Computed values

[DFT-r2SCAN] monoclinic Mg2Zn2STe3 (Cm): direction-averaged hole mass mh (harmonic mean) = 0.365 m_0
[MN15-L] monoclinic Na2CaHfTe4 (P2/m): direction-averaged hole mass mh (harmonic mean) = 0.344 m_0
[DFT-PBEsol] cubic BTaO4 (F-43m) (remark: doubtful): direction-averaged hole mass mh (harmonic mean) = 1.860 m_0
[MS2] monoclinic Au2GeSe3 (Cc): direction-averaged hole mass mh (harmonic mean) = 0.704 m_0
[rev-vdW-DF2] trigonal Mg2SeCl2 (P-3m1) (remark: doubtful): direction-averaged hole mass mh (harmonic mean) = 0.501 m_0
[DFT (LDA)] tetragonal LaBiO2Te (I4mm): direction-averaged hole mass mh (harmonic mean) = 0.546 m_0
[PBEsol+D3] BeCdSn2P4 (I-4): direction-averaged hole mass mh (harmonic mean) = 0.172 m_0
[SCAN+rVV10] cubic Rb2NbMnF6 (Fm-3m) (remark: doubtful): direction-averaged hole mass mh (harmonic mean) = 8.025 m_0